{"formula": "orthorhombic gallium monoxide (GaO)", "sg": "No. 58", "xc": "HSE06", "net magnetic moment μ [μ_B/atom]": 0.0}
{"formula": "rhombohedral Mo₃Re₃Se₂Te₆Tl", "sg": "No. 146", "xc": "r2SCAN+rVV10", "net magnetic moment μ [μ_B/atom]": 0.0}
{"formula": "orthorhombic Mg₂₄O₃₂PdV₃Zn₄", "sg": "No. 71", "xc": "r2SCAN+U", "remark": "the magnetic order is undecided", "net magnetic moment μ [μ_B/atom]": 0.0}
{"formula": "rhombohedral Nb₄O₁₃Pb₃", "sg": "No. 160", "xc": "r2SCAN", "net magnetic moment μ [μ_B/atom]": 0.0}
{"formula": "orthorhombic B₄O₉Zn₃", "sg": "No. 35", "xc": "HSE06", "net magnetic moment μ [μ_B/atom]": 0.0}
{"formula": "monoclinic HfLa₂O₆Ru", "sg": "No. 14", "xc": "r2SCAN", "net magnetic moment μ [μ_B/atom]": 0.0}
{"formula": "LuCuSe2", "sg": "Pnma", "xc": "r2SCAN", "net magnetic moment μ [μ_B/atom]": 0.0}
{"formula": "orthorhombic B₄CrRe", "sg": "No. 51", "xc": "r2SCAN", "net magnetic moment μ [μ_B/atom]": 0.0}